Simulation summary

[r2SCAN+rVV10//rev-vdW-DF2] SiH₃Cl* → SiH₂Cl* + H* on Si-terminated C54-TiSi₂(111) with preadsorbed C₆H₆ at 1.7 nm⁻², lateral cell area: 1.82 nm² (remark: the same calculation in rev-vdW-DF2 missed its lab check on clean surfaces' barriers; a pose with a barely broken bond is lower; an adsorbed state may be short-lived): forward activation barrier from the adsorbed reactant = 0.06 eV
[optB88-vdW//rev-vdW-DF2] isomerization of adsorbed cyclo[CH(CH₃)CH₂N(CH₃)₂SiO] to adsorbed SiOCH(CH₂N(CH₃)₂)(CH₃) on the (111) facet of Ni (remark: the same calculation in rev-vdW-DF2 missed its lab check; the surface itself rearranges; further bonds break past the saddle): forward activation barrier from the adsorbed reactant = 2.45 eV
[RPBE//rev-vdW-DF2] the reaction SiCl4* → SiCl3* + Cl* on Si-terminated TaSi2(10-12) precovered with 6.5 CH3O per nm², 1.53 nm² cell (remark: the barrier may be too high, as the path starts above the reactants' lowest state; the surface itself rearranges; the layer rearranges into a higher form than its reference, and a lower one may exist; the barrier may be too low, as DFT didn't follow the whole path; the reactant is unbound in this method, so this means little): forward activation barrier from the adsorbed reactant = 2.04 eV
[r2SCAN+rVV10//rev-vdW-DF2] bond-breaking step CH₃CH₂OH* → CH₃CHOH* + hydrogen adatom on molybdenum (110) with a preadsorbed (CH₃)₃CN density of 2.9 nm⁻², lateral cell area: 1.75 nm² (remark: the same calculation in rev-vdW-DF2 missed its lab check on clean surfaces' barriers): forward activation barrier from the adsorbed reactant = 0.75 eV, reverse activation barrier from the separately adsorbed products = 1.34 eV
[r2SCAN+rVV10//rev-vdW-DF2] the reaction CH3CH2OH* → CH2CH2OH* + H* on Ru(0001) precovered with 11.8 F per nm², 1.02 nm² cell (remark: the same calculation in rev-vdW-DF2 missed its lab check on clean surfaces' barriers; the barrier may be too high, as the path starts above the reactants' lowest state): forward activation barrier from the adsorbed reactant = 1.56 eV, reverse activation barrier from the separately adsorbed products = 0.11 eV, E_TS(covered) − E_TS(clean), both relative to the gas phase = 0.36 eV
[rev-vdW-DF2] Ta(CH₃OH)(CH₃O)₄N* decomposition to Ta(CH₃O)₄N* and CH₃OH* over the N-terminated (101̄1) facet of epsilon-TaN (remark: this method missed its lab check; the barrier may be far too high, as the path may not begin at the reactant's lowest pose): forward activation barrier from the adsorbed reactant = 0.39 eV
[RPBE//rev-vdW-DF2] the reaction SiH2F* → SiHF* + H* on Si-terminated HfSi(210) (axes b < c < a): forward activation barrier from the adsorbed reactant = 0.27 eV
[RPBE//rev-vdW-DF2] reaction IrO(MeCp)* → IrO* + (MeCp)* on Ir(100) (remark: an adsorbate's ring lies on the surface, and has nearly left its metal): forward activation barrier from the adsorbed reactant = 0.24 eV
[optB88-vdW//rev-vdW-DF2] the reaction H2* → 2 H* on Rh(211) precovered with 5.6 Cl per nm², 1.07 nm² cell (remark: the same calculation in rev-vdW-DF2 missed its lab check on clean surfaces' barriers): forward activation barrier from the adsorbed reactant = 0.05 eV, reverse activation barrier from the separately adsorbed products = 0.51 eV, TS energy vs. gas-phase reactant = -0.17 eV, E_TS(covered) − E_TS(clean), both relative to the gas phase = 0.33 eV
[r2SCAN+rVV10//rev-vdW-DF2] SiICH₃(a) → CH₃(a) + SiI(a), Ti₅Si₃(0001), Si/Ti termination (remark: the same calculation in rev-vdW-DF2 missed its lab check; run without spin, with rev-vdW-DF2's change with spin added; the program warned about an electronic state; the saddle has no imaginary mode on a rigid slab): forward activation barrier from the adsorbed reactant = 1.32 eV
[r2SCAN+rVV10//rev-vdW-DF2] reaction SiH₃N(CH₃)₂* → N(CH₃)₂* + SiH₃* on Si-terminated CoSi₂(111) precovered with 6.3 CH₂CHCH₂ per nm², lateral cell area: 1.12 nm² (remark: the same calculation in rev-vdW-DF2 missed its lab check on clean surfaces' barriers; the surface itself rearranges; the barrier may be too high, as the path starts above the reactants' lowest state; the layer rearranges into a higher form than its reference, and a lower one may exist; the search may have missed a lower arrangement of the layer; the barrier may be too low, as DFT didn't follow the whole path; a lower path may have been missed): forward activation barrier from the adsorbed reactant = 7.53 eV
[RPBE//rev-vdW-DF2] the reaction cyclo[C(CHC)CHCHCHCH]* → cyclo[C(CC)CHCHCHCH]* + H* on Al/Ru-terminated RuAl(110): forward activation barrier from the adsorbed reactant = 0.82 eV
[optB88-vdW//rev-vdW-DF2] I transfer to the surface (AlI₃* → AlI₂* + I*) on the Al-terminated Al₃Ta(110) slab with a preadsorbed Br layer of 7.2 atoms nm⁻², lateral cell area: 1.4 nm² (remark: the same calculation in rev-vdW-DF2 missed its lab check on clean surfaces' barriers; the surface itself rearranges; the layer rearranges into a lower form than its reference; an adsorbed state may be short-lived; the layer has a lower arrangement that the search missed; counts from the reactant's rearranged layer; may include a further rebuilding of the surface): forward activation barrier from the adsorbed reactant = 0.83 eV
[RPBE//rev-vdW-DF2] CH₂C(C)CH* → CH₂CC* + CH* on the Al/Cu-terminated η2-CuAl(001) surface, indexed with b < c < a: forward activation barrier from the adsorbed reactant = 1.53 eV
[optB88-vdW//rev-vdW-DF2] the reaction HfBr4* → HfBr3* + Br* on Hf/N-terminated HfN(100) (remark: the same calculation in rev-vdW-DF2 missed its lab check): forward activation barrier from the adsorbed reactant = 0.94 eV, TS energy vs. gas-phase reactant = -3.71 eV
[rev-vdW-DF2] cyclo[C(CHCH)CHCHCHCH]* ⟶ cyclo[C(CHC)CHCHCHCH]* + H* on Ni₂Al₃(101̄1) with Al termination (remark: this method missed its lab check): forward activation barrier from the adsorbed reactant = 0.92 eV
[rev-vdW-DF2] reaction C2H6* → 2 CH3* on Al-terminated D023-ZrAl3(110) (remark: this method missed its lab check): forward activation barrier from the adsorbed reactant = 2.58 eV, TS energy vs. gas-phase reactant = 2.37 eV
[rev-vdW-DF2] the reaction SiH3N(CH3)2* → SiH2N(CH3)2* + H* on Ni/Si-terminated NiSi(111) precovered with 1.9 (Cp) per nm², 1.54 nm² cell (remark: this method missed its lab check on clean surfaces' barriers; an adsorbed state may be short-lived; the saddle has no imaginary mode on a rigid slab; the saddle is mainly another motion than the bond's breaking): forward activation barrier from the adsorbed reactant = 0.11 eV
[r2SCAN+rVV10//rev-vdW-DF2] CNH₂* decomposition to NH₂* + C* on Mo/Si-terminated MoSi₂ (110) of the tetragonal polymorph (remark: the same calculation in rev-vdW-DF2 missed its lab check): forward activation barrier from the adsorbed reactant = 1.40 eV